Calculated properties

With EAM (force field), we obtain for Mo5WCo2 (space group P-4m2) a shear modulus (Hill average) of 99.26 GPa, a Young's modulus (Hill average) of 260.0 GPa, a highest zone-centre vibration of the computed cell of 361.5 cm⁻¹, an energy of mixing from Mo3Co and W3Co in the Pm-3n structure of -2.393 meV/atom, a Poisson's ratio (Hill average) of 0.310 and a longitudinal speed of sound in a polycrystal of 5.836 km/s.

Calculations on La3 S12 Sc4 Y1 (space group #6) with MACE-MPA-0 (machine-learned potential) yield a shear modulus (Hill average) of 33.75 GPa, a Young's modulus (Hill average) of 87.79 GPa, a Poisson's ratio (Hill average) of 0.301, a longitudinal speed of sound in a polycrystal of 5.471 km/s, a transverse speed of sound in a polycrystal of 2.922 km/s and an elastic Debye temperature of 344.3 K.

With DFT (PBEsol), we obtain for ordered PbSe$_{0.5}$S$_{0.25}$Te$_{0.25}$ (space group #65) a shear modulus (Hill average) of 29.28 GPa, a Young's modulus (Hill average) of 74.03 GPa, a highest zone-centre vibration of the computed cell of 167.6 cm⁻¹, a Poisson's ratio (Hill average) of 0.264, a longitudinal speed of sound in a polycrystal of 3.330 km/s and a transverse speed of sound in a polycrystal of 1.885 km/s.

With PET-OMAD-S (machine-learned potential), we obtain for C1 N2 Ta2 W1 (space group #6) a shear modulus (Hill average) of 167.2 GPa, a Young's modulus (Hill average) of 424.8 GPa, a Poisson's ratio (Hill average) of 0.271, a longitudinal speed of sound in a polycrystal of 6.062 km/s, a transverse speed of sound in a polycrystal of 3.399 km/s and an elastic Debye temperature of 503.3 K.

With PET-OMat-S (machine-learned potential), we obtain for Co1 Nb1 Pd1 Si2 (space group #119) a shear modulus (Hill average) of 73.48 GPa, a Young's modulus (Hill average) of 194.5 GPa, an elastic constant C11 of 261.4 GPa, an elastic constant C12 of 148.6 GPa, an elastic constant C13 of 130.6 GPa and an elastic constant C33 of 310.1 GPa.

Calculations on Al2 Mg1 O6 Ti1 (space group #146) with rigid-ion Morse (force field) yield a shear modulus (Hill average) of 100.7 GPa, a Young's modulus (Hill average) of 260.9 GPa, an elastic constant C11 of 386.7 GPa, an elastic constant C12 of 159.2 GPa, an elastic constant C13 of 110.5 GPa and an elastic constant C33 of 375.8 GPa.

With SevenNet-l3i5 (machine-learned potential), we obtain for Ag1 Lu1 Mg2 (space group #216) a shear modulus (Hill average) of 20.07 GPa, a Young's modulus (Hill average) of 53.36 GPa, an elastic constant C11 of 65.12 GPa, an elastic constant C12 of 45.63 GPa, an elastic constant C44 of 32.42 GPa and a Poisson's ratio (Hill average) of 0.329.

Calculations on Ge3 Se1 Te2 (space group #156) with DFT (PBEsol) yield a shear modulus (Hill average) of 32.36 GPa, a Young's modulus (Hill average) of 78.70 GPa, an elastic constant C11 of 109.2 GPa, an elastic constant C12 of 22.56 GPa and an elastic constant C13 of 27.91 GPa.

Calculations on Ti4ZnPd (space group Cmmm) with PET-OMat-S (machine-learned potential) yield a shear modulus (Hill average) of 42.70 GPa, a Young's modulus (Hill average) of 114.0 GPa, a Poisson's ratio (Hill average) of 0.335, a longitudinal speed of sound in a polycrystal of 5.292 km/s, a transverse speed of sound in a polycrystal of 2.635 km/s and an elastic Debye temperature of 346.9 K.

Calculations on CaMgSbH (space group P4/nmm) with PET-OMAD-S (machine-learned potential) yield a shear modulus (Hill average) of 22.63 GPa, a Young's modulus (Hill average) of 56.89 GPa, an elastic constant C11 of 72.46 GPa, an elastic constant C12 of 25.27 GPa, an elastic constant C13 of 26.68 GPa and an elastic constant C33 of 52.52 GPa.

Calculations on D03 Mg$_3$La with DFT (PBEsol) yield a shear modulus (Hill average) of 27.61 GPa, a Young's modulus (Hill average) of 67.26 GPa, an elastic constant C11 of 62.49 GPa, an elastic constant C12 of 28.42 GPa, an elastic constant C44 of 38.15 GPa and a Poisson's ratio (Hill average) of 0.218.

Calculations on Au2 Cu2 In1 (space group #12) with SevenNet-l3i5 (machine-learned potential) yield a shear modulus (Hill average) of 12.94 GPa, a Young's modulus (Hill average) of 37.25 GPa, a Poisson's ratio (Hill average) of 0.439, a longitudinal speed of sound in a polycrystal of 3.053 km/s, a transverse speed of sound in a polycrystal of 1.005 km/s and an elastic Debye temperature of 133.8 K.

With PET-OMAD-S (machine-learned potential), we obtain for hcp elemental barium (space group #194) a shear modulus (Hill average) of 4.36 GPa, a Young's modulus (Hill average) of 10.72 GPa, an elastic constant C11 of 12.65 GPa, an elastic constant C12 of 7.37 GPa, an elastic constant C13 of 0.31 GPa and an elastic constant C33 of 18.35 GPa. In experiments on Ba (bcc, Im-3m), the shear modulus is 4.86 GPa (298 K, annealed) and the Young's modulus is 13 GPa.

With DFT (PBEsol), we obtain for K3LuTa2O8 (space group P-3m1) a shear modulus (Hill average) of 23.79 GPa, a Young's modulus (Hill average) of 60.42 GPa, an elastic constant C11 of 98.16 GPa, an elastic constant C12 of 28.15 GPa and an elastic constant C13 of 11.66 GPa.

Calculations on Mg2 Nb1 O6 Y1 (space group #146) with SevenNet-0 (machine-learned potential) yield a shear modulus (Hill average) of 64.15 GPa, a Young's modulus (Hill average) of 166.4 GPa, an elastic constant C11 of 235.3 GPa, an elastic constant C12 of 108.4 GPa, an elastic constant C13 of 86.25 GPa and an elastic constant C33 of 204.2 GPa.

With Hartree-Fock, we obtain for Ga2Se2S (space group Cm) a shear modulus (Hill average) of 17.42 GPa, a Young's modulus (Hill average) of 40.62 GPa, a highest zone-centre vibration of the computed cell of 401.9 cm⁻¹, an energy of mixing from Ga2S3 and Ga2Se3 in the Cm structure of 7.325 meV/atom, a Poisson's ratio (Hill average) of 0.166 and a longitudinal speed of sound in a polycrystal of 3.417 km/s.